DFT results

pristine (-111) facet of m-ZrO2, F atom (bonded to B, and to Zr of the surface; one of 2 alike) of intact adsorbed BF3, surface concentration Γ = 0.75 nm⁻² | r²SCAN+rVV10 | bond length F-B: 1.47 Å | bond length F-Zr (to the surface): 2.32 Å | height above the adsorbate-free surface's top heavy atom: 1.2 Å